According to r2SCAN+rVV10, SrMgH4 [Cmc21] has an average volume per atom of 12.2 Å³/atom.
According to PBEsol, the (110) surface of Ir2P [Fm-3m] has a work function of 5.09 eV.
According to r2SCAN, CaNi$_{4}$Pr$_{3}$ [P-6m2, no. 187] has an average volume per atom of 25.3 Å³/atom.
According to r2SCAN, magnesium molybdate [P-1, no. 2] has an ε$_{∞}$ of 2.55, a wavenumber of the lowest optical phonon at the Γ point of 69 cm⁻¹ and a highest Γ-point phonon frequency including LO–TO splitting of 1002 cm⁻¹.
According to DD-r2SCANH with spin-orbit coupling, BeGe3O7 [Cmcm] has a calculated band gap E$_{g}$ of 6.18 eV.
At the phonons at Γ and the response to a field (r2SCAN+rVV10) level, In$_{2}$SiTe [I-42d, no. 122] (temperature: 300, bands: hse06, carriers: electrons, doping: 19) shows a total (electronic + ionic) dielectric constant passed to AMSET of 15.0 and a polar phonon effective energy ħω_eff of 20 meV.
At the r2SCAN level, the (10-12) surface of BaLa4Si3O13 [P-6] shows an E$_{surf}$ of 1.00 J m⁻².
According to r2SCAN, diphosphorus pentoxide [Pnma, no. 62] has a density of 3.64 g/cm³, an E$_{compound}$ − E$_{competing}$ phases of 79 meV atom⁻¹ and a cohesive energy of 5.01 eV/atom. Measurements on P4O10 (phase not stated) find a density of 2300 kg/m³ (298 K) and a cohesive energy of 6734.3 kJ/mol (298 K).